r2SCAN predicts that Mn<sub>3</sub>FeSi<sub>4</sub> (R3, #146) has a B<sub>0</sub> of 190 GPa.

isotropic Eliashberg theory in r²SCAN predicts that Ti<sub>2</sub>SiAs<sub>3</sub> (P-4m2, #115) has a superconducting critical temperature T<sub>c</sub> from the isotropic Eliashberg equations of 0.5 K.

perturbation theory (r²SCAN) gives Nb2Se9 (P-1) an electronic dielectric constant supplied to AMSET of 8.5.

r2SCAN predicts that LaNb<sub>2</sub>O<sub>6</sub> (C2/m, #12) has an enthalpy of formation of -3.14 eV/atom.